Computed values

r²SCAN on HSE06 geometries predicts that a complex of substitutional C on the O site and a Cu interstitial defect (C_O–Cu_i) in sapphire (alumina) (charge +1, spin 1, about C1 symmetry, nucleus: O with 4 Al at 1.85 to 2.15 Å and 1 Cu at 1.98 Å, 2.88 Å from the atom with the most spin) has an eQV_zz/h at the ¹⁷O nucleus of 1.35 MHz and a ∫(ρ↑ − ρ↓) dV over the atom's Voronoi cell of 0.071 electrons. r²SCAN on HSE06 geometries predicts that Ni on Zr's site in monoclinic ZrO2 (P21/c) (charge +2, spin 1, about C1 symmetry, nucleus: O with 1 Ni at 1.92 Å and 2 Zr at 2.38 to 2.55 Å, with the most spin) (remark: a lower, rearranged state exists) has an eQV_zz/h at the ¹⁷O nucleus of -11.1 MHz and a ∫(ρ↑ − ρ↓) dV over the atom's Voronoi cell of 0.897 electrons. DFT-HSE06 gives substitutional Lu on the Hf site (Lu_Hf) in monoclinic hafnium oxide (charge +1, spin 1, about C1 symmetry, nucleus: O with 3 Hf at 2.05 to 2.15 Å, 2.66 Å from the atom with the most spin) (remark: a lower, rearranged state exists; the sign means little, as η is near 1) an eQV_zz/h at the ¹⁷O nucleus of -1.00 MHz and a nuclear quadrupole coupling asymmetry η of 0.91.